PBE gives CuF (F-43m) an energy of formation of -0.8 eV per atom.

PET-OMat (a learned potential that was trained on PBE), at its own relaxed structure and not DFT's gives rock-salt ZrC an energy of formation of -0.9 eV per atom. Measurements on it find a formation enthalpy of -47.7 kcal/mol (cubic).

r2SCAN+rVV10 gives K2Mn(SO4)2·2H2O (P-1) a spin moment of Mn of 4.24 μB.

optB88-vdW predicts that α-Mg3Bi2 (P-3m1) has an energy of formation of -0.3 eV per atom. As measured, Mg3Bi2 (P-3m1) has a formation enthalpy of -36.5 kcal/mol.